According to DFT (PBEsol), diffusion of the pair of substitutional Al and a vacancy on Ti sites along the Σ3 (111)[1-10] symmetric tilt grain boundary in rock-salt TiN (remark: not checked against measurements) has an E_segr vs the same defect in bulk TiN (<0 = bound) of 0.01 eV.